PBEsol ΔSCF on r2SCAN+rVV10 geometries predicts that a surface Hf atom (bonded to 4 O and 2 F; 1.1 Å below the surface's top heavy atom; one of 4 alike) of monoclinic HfO<sub>2</sub>(001) after fluorination, with 7.6 F atoms/nm² in bridge sites (remark: its lab check passed, but had no case like this; one of several forms of this termination; the surface is metastable, as it has a lower form; its calibration, in a metal, may not carry over; less sure for a transition metal in a compound) has a Hf 4f7/2 CEBE (vs. vacuum, calibrated to one measured line) of 22.34 eV.